H/Ru(0001) (θ = 1 ML, fcc hollows), reaction MoOCl4 → MoOCl3* + Cl*, 1.01 nm² supercell
functional: rev-vdW-DF2//r2SCAN+rVV10
remark: r2SCAN+rVV10 missed its lab check on barriers; crowded by its periodic images; the adsorbed molecule is an ion; the saddle may be that of another motion
activation barrier from the adsorbed state: 0.74 eV

Si₀.₅Ge₀.₅(100) terminated with OH on the Si atom and H on the Ge atom of every dimer, on alternate sides of the row, reaction O-H* + RuO4 → O-RuO3(OH)*, 1.22 nm² supercell
functional: optB88-vdW//r2SCAN+rVV10
remark: not checked against measurements; one random arrangement of the alloy
ΔEr for forming the adsorbed products from the non-interacting reactants: -0.85 eV

bare Cu(111), reaction RuCpEt(CO)2 → Ru(C5H5)Et(CO)* + CO* (RuCpEt(CO)2 = dicarbonyl(cyclopentadienyl)(ethyl)ruthenium) at a full inhibitor layer of butanethiol (bound by BuSH → C4H9S* + ½ H2; 6.1 per nm²), less one molecule per cell,, 1.48 nm² cell, gas at 10 Pa
functional: transition-state theory on optB88-vdW//r2SCAN+rVV10
remark: not checked against measurements; the product can fall back, so it assumes a further step that takes 1 s; with estimated vibrations
base-10 logarithm of the per-site net rate in s⁻¹ at 150 °C, assuming no competing reactions: -40.1
base-10 logarithm of the per-site net rate in s⁻¹ at 250 °C, assuming no competing reactions: -35.1
base-10 logarithm of the per-site net rate in s⁻¹ at 350 °C, assuming no competing reactions: -31.7

Cu2O(100) with 5.6 bridging OH per nm² (a model of copper's native oxide), carrying the product of O-H* + RuCpEt(CO)2 → O-RuEt(CO)2* + CpH, reaction RuEt(CO)2* + H2 → RuH(CO)2* + C2H6, 1.43 nm² cell
functional: r2SCAN+rVV10
remark: the precursor's own reaction is doubtful
dTS(H–C) of the bond formed in the reaction: 1.46 angstrom
dTS(Ru–H) of the bond formed in the reaction: 1.70 angstrom
interatomic H–H distance at the TS for a bond that breaks: 1.17 angstrom
dTS(Ru–C) of the bond cleaved in the reaction: 2.27 angstrom
lower bound on the imaginary frequency along the reaction coordinate at the transition state: 1037 cm⁻¹
zero-point energy difference between the transition state and the separated reactants: 0.12 eV

OH-terminated amorphous SiO₂ (4.1 OH nm⁻²), reaction O-H* + Mo(MeCp)(CO)2(NO) → O-Mo(CO)2(NO)* + MeCpH (Mo(MeCp)(CO)2(NO) = dicarbonyl(methylcyclopentadienyl)(nitrosyl)molybdenum) at a full inhibitor layer of acetic acid (bound by AcOH + OH* → C2H3O2* + H2O; 3.4 per nm²), in-plane cell area 1.45 nm², pressure of the gas 10 Pa
functional: transition-state theory on rev-vdW-DF2//r2SCAN+rVV10
remark: not checked against measurements; one patch of a glass that a learned potential made; the slab has a lower form; with estimated vibrations
base-10 logarithm of the per-site net rate in s⁻¹ at 150 °C, assuming no competing reactions: -24.7
base-10 logarithm of the per-site net rate in s⁻¹ at 250 °C, assuming no competing reactions: -20.2
base-10 logarithm of the per-site net rate in s⁻¹ at 350 °C, assuming no competing reactions: -17.1

OH-terminated amorphous HfO₂ (6.7 OH nm⁻²), inhibitor layer of (dimethylamino)dimethyl(octyl)silane (bound by SiMe2(nOct)(NMe2) + H* → SiC10H23* + C2H7N), 1.19 nm² supercell
functional: r2SCAN+rVV10
remark: this method missed its lab check on layers' densities and losses; one patch of a glass that a learned potential made; sensitive to the site; this layer may not form
ΔE_rxn per added molecule, 0 → 0.8 nm⁻²: -1.78 eV

bare Ru(0001) versus amorphous SiO2 with 4.1 OH per nm², initial uptake of MoOCl4 with no inhibitor, precursor at 10 Pa
functional: transition-state theory on rev-vdW-DF2//r2SCAN+rVV10 (no better than guessing on published processes)
remark: this method missed its lab check on sticking probabilities; first steps on ideal surfaces, not a film's selectivity; one patch of a glass that a learned potential made; the slab has a lower form; this approach missed its lab check on selectivity; uptake on Ru(0001) may be too high
orders of magnitude by which uptake on Ru(0001) is faster than on SiO₂ at 250 °C: 2.3
orders of magnitude by which uptake on Ru(0001) is faster than on SiO₂ at 400 °C: 2.9
orders of magnitude by which uptake on Ru(0001) is faster than on SiO₂ at 550 °C: 3.2

(0001) surface of wurtzite CoO bearing 5.7 bridging OH groups per square nanometre, representing cobalt native oxide, MoO2Cl2 adsorbed on a full inhibitor layer of butylphosphonic acid (bound by BuPO3H2 → PC4H10O3* + H*; 2.8 per nm²), less one molecule per cell,, 1.40 nm² supercell
functional: r2SCAN+rVV10
remark: not checked against measurements; includes a rearrangement of the surface
non-dissociative adsorption energy (negative if bound): -2.20 eV